Simulation summary

* monolayer α-In2Se3 (tetrahedral In down) on Nb2CS2: r2SCAN+rVV10 unrelaxed separation energy per unit area 0.263 J m-2, interfacial spacing 3.33 angstrom, WF of the contact 5.90 eV, vacuum-level shift ΔE_vac upon sheet adsorption 0.743 eV
* amorphous Al0.8Si0.2O0.64N0.64 deposited on GaN: r2SCAN (remark: a learned potential made the glass) insulator mass density ρ 2.74 g/cm³, ion-clamped dielectric constant of the insulator 3.22
* film of Pmn2_1 WTe2(001) on P4/nmm PrOBr(001): r2SCAN+rVV10 with HSE06 band edges (remark: this method failed a lab check: a barrier's change between two metals on one substrate; 4f levels left out) n-type Schottky barrier height 2.17 eV, p-type Schottky barrier height 3.20 eV
* Ge/Si1−xGex (x = 0.78125) heterojunction, (110) orientation, at the in-plane lattice constant of Ge: HSE06+SOC conduction band discontinuity ΔE_c (positive if higher in Si0.21875Ge0.78125) -0.0330 eV, valence band discontinuity ΔE_v (positive if higher in Ge) 0.149 eV, calculated bandgap of Ge 0.716 eV, calculated bandgap of Si0.21875Ge0.78125 0.832 eV
* NiAl(110)/rock salt-type NaF(110): r2SCAN+rVV10 (remark: this method failed a lab check: a work of adhesion's change between two substrates) work of separation (WoS) 0.710 J m-2, W_adh (upper limit 2 × metal surface energy) 0.710 J m-2, equilibrium contact angle 130 °
* I4_1/amd YSi2(103) on Ibam SiSe2(100): r2SCAN+rVV10 shortest distance across the interface 3.06 angstrom, dipole-induced potential shift at the interface 0.314 eV
* film of C2/c Cu6Sn5(001) on P4/ncc Sr3SiO5(100): r2SCAN+rVV10 with HSE06 band edges (remark: this method failed a lab check: a barrier's change between two metals on one substrate) n-type Schottky barrier height 3.15 eV, p-type Schottky barrier height 2.47 eV
* Cu3Au(111)/rock salt-type LiF(001): r2SCAN+rVV10 with HSE06 band edges n-type Schottky barrier height 6.59 eV
* P41212 SiO2(101) on C2/m As2Te3(100): r2SCAN+rVV10 with HSE06 band edges valence band discontinuity ΔE_v (positive if higher in SiO2) -3.98 eV, conduction band discontinuity ΔE_c (positive if higher in SiO2) 2.91 eV
* film of Fm-3m VN(100) on Pnma YAlO3(100): r2SCAN+rVV10 with HSE06 band edges (remark: this method failed a lab check: a barrier's change between two metals on one substrate) n-type Schottky barrier height 2.88 eV, p-type Schottky barrier height 4.47 eV
* Fm-3m Cu(111) on P63/mmc Li3P(10-10), fit 2: r2SCAN+rVV10 shortest distance across the interface 2.34 angstrom, dipole-induced potential shift at the interface 2.66 eV
* Im-3m Ta(110) on P6/mmm Li3N(10-10): r2SCAN+rVV10 with HSE06 band edges (remark: this method failed a lab check: a barrier's change between two metals on one substrate) n-type Schottky barrier height -0.0255 eV, p-type Schottky barrier height 2.03 eV